polar orthorhombic ZrO₂, Clᵢ by DFT-HSE06 (remark: a lower state may be missing; the guest may have taken a host atom's site; a charge may not be stable; the host's gap may be too narrow; this method missed its lab check) => charge-state transition level (-/2-) referenced to the VBM 4.92 eV, charge-state transition level (-/2-) under the CBM 0.61 eV
c-In₂O₃, Hf_In–Oᵢ, in its lowest form at each charge by DD-r2SCAN (remark: the pair may not be bound; not checked against measurements) => charge-state transition level (2+/+) referenced to the VBM 0.65 eV, pressure coefficient of the (+2/+1) transition level relative to the valence band maximum -19 meV/GPa, pressure coefficient of the (+2/+1) transition level relative to the conduction band, as depth below the CBM 54 meV/GPa
HfSiO4 (I41/amd), Al on Si's site next to Ti on Hf's site, in its lowest form at each charge by HSEsol (remark: not checked against measurements) => charge-state transition level (+/0) referenced to the VBM 0.28 eV, pressure coefficient of the (+1/0) transition level relative to the valence band maximum -2 meV/GPa, pressure coefficient of the (+1/0) transition level relative to the conduction band, as depth below the CBM 24 meV/GPa
ordered Hf₀.₅Zr₀.₅O₂ (Pc), Si_Hf–V_O, on the O site with 2 Hf + 1 Zr neighbours at a mean 2.11 Å, net spin 1 μB at charge -1 and 0 μB at charge -2 by HISS (remark: it has rearranged away from the named sites; this method missed its lab check) => charge-state transition level (-/2-) referenced to the VBM 5.59 eV, charge-state transition level (-/2-) under the CBM 0.91 eV
2H-MoTe₂ (P6₃/mmc), Ge_Mo by G0W0@r2SCAN + r2SCAN+rVV10 relaxation energies (remark: a charge may not be stable; not converged with the cell's size; not checked against measurements) => charge-state transition level (2+/+) referenced to the VBM 0.03 eV, charge-state transition level (-/2-) referenced to the VBM 0.97 eV
InP, Re_In, net spin 2 μB at charge +2 and 1 μB at charge +1 by DD-r2SCAN => charge-state transition level (2+/+) referenced to the VBM 0.29 eV, charge-state transition level (2+/+) under the CBM 1.19 eV
ordered Ga₀.₂₅Al₀.₇₅P (P-43m), Ce_Ga, an ordered alloy by DD-RSH-CAM (remark: less sure for a partly filled d or f shell; a charge may not be stable; not checked against measurements) => charge-state transition level (+/0) referenced to the VBM 0.04 eV, donor ionization energy (+/0) 2.42 eV
low quartz (SiO₂), Fᵢ, net spin 0 μB at charge +1 and 1 μB at charge 0, in a metastable form at charge 0 by HISS (remark: the same atoms are lower as another defect; this method missed its lab check) => charge-state transition level (+/0) referenced to the VBM 1.75 eV, donor ionization energy (+/0) 7.23 eV
ordered Mg₀.₁₂₅Zn₀.₈₇₅Se (F-43m), Ge_Se, an ordered alloy, on the 16e site with 4 Zn neighbours at a mean 2.47 Å by DFT-HSE06 (remark: the host's gap may be too narrow) => charge-state transition level (4+/2+) referenced to the VBM 0.40 eV, charge-state transition level (4+/2+) under the CBM 2.10 eV, acceptor ionization energy (0/-) 1.39 eV, charge-state transition level (0/-) under the CBM 1.11 eV, charge-state transition level (-/2-) referenced to the VBM 2.16 eV, charge-state transition level (-/2-) under the CBM 0.34 eV
4H-SiC (P63mc), Ga on Si's site next to interstitial H, in its lowest form at each charge by DFT-HSE06 (remark: the pair may not be bound; its two charges lie on unlike sites or axes; not checked against measurements) => charge-state transition level (0/2-) referenced to the VBM 2.58 eV, pressure coefficient of the (0/-2) transition level relative to the valence band maximum 0 meV/GPa, pressure coefficient of the (0/-2) transition level relative to the conduction band, as depth below the CBM 2 meV/GPa
rutile TiO₂ (P4₂/mnm), Mn_Ti, net spin 3 μB at charge 0 and 4 μB at charge -1 by DFT-r2SCAN (remark: depends on the cell's size; this method missed its lab check) => acceptor ionization energy (0/-) 1.40 eV, charge-state transition level (0/-) under the CBM 0.82 eV
an extra Sn atom in hydrogenated amorphous carbon (a-C:H) with 36% H, mean over cells' lowest sites by DFT-r2SCAN (remark: not checked against measurements; the glass is a bond-switching model; charge or spin leaves the guest in some cells; inside a band) => charge-state transition level (2+/+) referenced to the VBM -1.19 eV, charge-state transition level (+/0) referenced to the VBM -0.06 eV
AlN, Be_Al–Hᵢ, net spin 1 μB at charge -1 and 0 μB at charge -2 by DFT-HSE06 (remark: one charge is never the lowest (negative U); the pair isn't bound at some charges) => charge-state transition level (-/2-) referenced to the VBM 2.93 eV, charge-state transition level (-/2-) under the CBM 2.66 eV
Al₂MgO₄ spinel, Nb_Mg by DD-RSH-CAM (remark: less sure for a partly filled d or f shell; the host's gap may be too wide) => charge-state transition level (3+/2+) referenced to the VBM 4.20 eV, charge-state transition level (3+/2+) under the CBM 5.04 eV, charge-state transition level (2+/+) referenced to the VBM 4.97 eV, charge-state transition level (2+/+) under the CBM 4.26 eV, charge-state transition level (+/0) referenced to the VBM 7.52 eV, donor ionization energy (+/0) 1.71 eV
interstitial atom of H sitting inside the free-standing GaS monolayer by r2SCAN+rVV10 (remark: such values missed their lab check) => charge-state transition level (+/-) referenced to the VBM 1.57 eV, charge-state transition level (+/-) under the CBM 1.23 eV, Fermi-level position of the +1/-1 charge-state transition, with the vacuum level as zero -4.92 eV
added Ni atom in a-MgAl₂O₄, mean over cells' lowest sites by DD-PBE0 on r2SCAN geometries (remark: not checked against measurements; a learned potential made the glass; charge or spin leaves the guest in some cells; this method may prefer other sites) => charge-state transition level (3+/2+) referenced to the VBM 0.97 eV